compound; symmetry; system; functional; remark; result
SnAuPd3; -; (001) slab, ~9 Å thick, indexed on the ordered crystal's axes, outermost Sn replaced by Sb; HSE06 hybrid DFT; -; DOS near E_F (about ±0.2 eV) 0.342 states/eV per atom
NiPdFe2 (100) surface; I4/mmm, no. 139; film thickness 5.4 Å; HSE06 hybrid DFT; doubtful: the cells may be in different spin or electronic states, so their differences needn't come from the stated change; "DOS near E_F (about ±0.2 eV) 0.287 states/eV per atom; spin polarization ratio near the Fermi energy -18.81 %"
AlAu8; I4/mmm, no. 139; -; r2SCAN+SOC; -; DOS near E_F (about ±0.4 eV) 0.316 states/eV per atom
InTlNa2S4; P2/m, no. 10; As_S (next to 2 In, 3 Na and 1 Tl), 1 out of 16; HSE06 hybrid DFT; -; "theoretical maximum gap around the Fermi energy 1.021 eV; theoretical electronic gap between occupied and empty levels 0.000 eV"
AlSc2N; P63/mmc, no. 194; Zn_Al, 1 out of 8; DFT (PBEsol); -; DOS near E_F (about ±0.4 eV) 0.615 states/eV per atom
Mn3B2; P4/mbm, no. 127; Vac_Mn (q = 0) (4-fold site), 40-atom supercell, Mn-rich conditions; r2SCAN meta-GGA; -; defect formation enthalpy ΔH_f 1.95 eV
AuCu2Sn3; P-3m1; In substituting for Sn (site 2 of 3), 1 in 18; DFT (PBEsol); -; DOS near E_F (about ±0.4 eV) 0.330 states/eV per atom
AgSc5Se4S4; Imm2, no. 44; -; PET-OMat-S (machine-learned potential); -; V/N 23.8 Å³ per atom
In2CdZnAgNaS6; Pm, no. 6; -; HSE06 hybrid DFT; -; theoretical energy band gap 1.60 eV
Al2ZnSc2; P4/mbm, no. 127; -; PET-OMat-S (machine-learned potential); -; "G_H 50.15 GPa; E_Hill 123.5 GPa; stiffness matrix element C11 118.5 GPa; stiffness matrix element C12 66.92 GPa; stiffness matrix element C13 45.52 GPa; stiffness matrix element C33 136.7 GPa"
NiPdFe (100) surface; I4mm, no. 107; film thickness 5.2 Å; EAM (force field); -; surface energy 1.75 J m⁻²
Mg3HfZr12; P4/mmm; neutral Mg-on-Zr antisite (site 5 of 5), 32-atom cell, from the pure elements; optB88-vdW; doubtful: it includes the strain energy of another functional's geometry; defect formation enthalpy ΔH_f 0.43 eV
CoZrScSi2; C2/m, no. 12; -; r2SCAN meta-GGA; -; "unit-cell parameter a 9.858 Å; b 3.898 Å; unit-cell parameter c 9.388 Å"
Ni5Fe2 (110) surface; C2/c, no. 15; film thickness 8.0 Å; DFT (PBEsol); -; surface energy 2.65 J m⁻²
Ti3Pb2BaO9; Pm, no. 6; -; r2SCAN-L; -; "theoretical maximum gap around the Fermi energy 2.177 eV; theoretical electronic gap between occupied and empty levels 2.177 eV"
LaRhNiSnSb; P4/nmm; (100) surface, 6.6 Å film; r2SCAN+rVV10; doubtful; DOS near E_F (about ±0.2 eV) 0.690 states/eV per atom
AsSe2; C2/m; sheet, 1 layer; r2SCAN+rVV10; -; electron affinity (EA) 4.12 eV
Al3Pd4Ti; R-3m, no. 166; Zn_Al (site 1 of 2), 1 out of 12; mBEEF; -; DOS near E_F (about ±0.4 eV) 0.465 states/eV per atom
SnWS4; Pmmn, no. 59; -; rVV10; -; lowest optical-branch frequency at the BZ center (negative for an imaginary mode) 22.32 1/cm
Cu2AgNi (11-20) surface; R-3m, no. 166; film thickness 3.9 Å; EAM (force field); -; surface energy 1.50 J m⁻²
C3N2H4I; C2/m, no. 12; 2D sheet, 2-layer; HSE06+D3; -; theoretical minimum vertical band gap 3.704 eV
SnZn2Sc2; P4/mbm, no. 127; -; PET-MAD-S 1.6 (machine-learned potential); -; enthalpy of formation -0.50 eV per atom
Ag4TeO4S; P213; Pb substituting for Ag (3-fold site), 1 in 16; r2SCAN meta-GGA; -; "unit-cell parameter a 8.877 Å; average distance from the dopant site to its 3 nearest neighbors 2.377 Å; volumetric strain based on volume per atom 4.752 %"
BiAuCa2 (110) surface; Fm-3m, no. 225; film thickness 5.3 Å; r2SCAN meta-GGA; -; electron affinity (EA) 2.95 eV